DFT results

transition-state theory on rev-vdW-DF2//r2SCAN+rVV10 gives (cyclopentadienyl)tris(dimethylamido)hafnium adsorbed on a full inhibitor layer of 2,2,6,6-tetramethyl-3,5-heptanedione (enol) (bound by Hthd + OH* → C11H19O2* + H2O; 1.4 per nm²) on amorphous SiO2 with 4.1 OH per nm² (1.45 nm² cell, gas at 10 Pa) (remark: not checked against measurements; one patch of a glass that a learned potential made; the reference layer relaxed to a lower form; the slab has a lower form; with estimated vibrations) a log10 of the equilibrium fractional coverage of the molecular (non-dissociated) precursor state at 250 °C, ignoring its reactions of -8.5.